We ran r2SCAN on MgLaBaSbO$_6$ (F$\bar{4}$3m, no. 216) and found that its mean Bader effective charge Q$_B$ of Ba is 1.56 e, its mean Bader effective charge Q$_B$ of La is 2.20 e, its mean Bader effective charge Q$_B$ of Mg is 1.77 e, its mean Bader effective charge Q$_B$ of Sb is 3.06 e and its mean Bader effective charge Q$_B$ of O is -1.43 e. When W$_2$DyLiO$_8$ (P2/c, no. 13) is calculated with r2SCAN, the mean Bader effective charge Q$_B$ of Li is 0.92 e, the mean Bader effective charge Q$_B$ of Dy is 2.30 e, the mean Bader effective charge Q$_B$ of W is 3.10 e and the mean Bader effective charge Q$_B$ of O is -1.18 e. We ran r2SCAN on In$_3$MgBa$_2$Ge$_4$ (P$\bar{4}$m2, no. 115) and found that its mean Bader effective charge Q$_B$ of Ba is 1.28 e, its mean Bader effective charge Q$_B$ of Mg is 1.45 e, its mean Bader effective charge Q$_B$ of In is 0.13 e and its mean Bader effective charge Q$_B$ of Ge is -1.10 e. We ran r2SCAN+rVV10 on ZrFr$_2$S$_3$ (Cmcm, no. 63) and found that its mean Bader effective charge Q$_B$ of Fr is 0.82 e, its mean Bader effective charge Q$_B$ of Zr is 2.11 e and its mean Bader effective charge Q$_B$ of S is -1.25 e. When Y12Ni6Au (Im-3) is calculated with r2SCAN, the mean Bader effective charge Q$_B$ of Y is 1.25 e, the mean Bader effective charge Q$_B$ of Ni is -1.82 e and the mean Bader effective charge Q$_B$ of Au is -2.69 e. When BaSrRh2Sn2 (P4mm) is calculated with r2SCAN, the mean Bader effective charge Q$_B$ of Ba is 1.14 e, the mean Bader effective charge Q$_B$ of Sr is 1.31 e, the mean Bader effective charge Q$_B$ of Rh is -0.84 e and the mean Bader effective charge Q$_B$ of Sn is -0.39 e. When InSr$_2$O$_3$Br (P4/nmm, no. 129) is calculated with r2SCAN+rVV10, the mean Bader effective charge Q$_B$ of Sr is 1.59 e, the mean Bader effective charge Q$_B$ of In is 1.87 e, the mean Bader effective charge Q$_B$ of O is -1.42 e and the mean Bader effective charge Q$_B$ of Br is -0.79 e. When AuPd$_2$Si$_4$ (R$\bar{3}$m, no. 166) is calculated with r2SCAN, the mean Bader effective charge Q$_B$ of Pd is -0.91 e, the mean Bader effective charge Q$_B$ of Au is -0.70 e and the mean Bader effective charge Q$_B$ of Si is 0.63 e. When La6SiSb2Se3 (C2/m) is calculated with r2SCAN+rVV10, the mean Bader effective charge Q$_B$ of La is 1.58 e, the mean Bader effective charge Q$_B$ of Si is -1.93 e, the mean Bader effective charge Q$_B$ of Sb is -1.65 e and the mean Bader effective charge Q$_B$ of Se is -1.43 e. We ran r2SCAN+rVV10 on YTe (P6$_3$/mmc, no. 194) and found that its mean Bader effective charge Q$_B$ of Y is 1.61 e and its mean Bader effective charge Q$_B$ of Te is -1.61 e. When Li4NiV3(PO4)4 (Pm) is calculated with r2SCAN+U, the mean Bader effective charge Q$_B$ of Li is 0.91 e, the mean Bader effective charge Q$_B$ of Ni is 1.40 e, the mean Bader effective charge Q$_B$ of V is 1.58 e, the mean Bader effective charge Q$_B$ of P is 3.86 e and the mean Bader effective charge Q$_B$ of O is -1.57 e. When C$_{10}$H$_{11}$AuIN$_3$ (P$\bar{1}$, no. 2) is calculated with r2SCAN+rVV10, the mean Bader effective charge Q$_B$ of Au is 0.09 e, the mean Bader effective charge Q$_B$ of C is 0.25 e, the mean Bader effective charge Q$_B$ of N is -0.99 e, the mean Bader effective charge Q$_B$ of H is 0.07 e and the mean Bader effective charge Q$_B$ of I is -0.34 e.